Calculated properties

GdBrCl2 [Cm] by r2SCAN+rVV10 -> enthalpy of formation -2.4 eV atom⁻¹
Pd(100)|MgO|NiO|MgO at +1% strain by VASP (PBE+U) -> surface work function 3.35 eV, ordering energy (ΔE_ord) 73.3 meV, W_sep 0.705 J/m²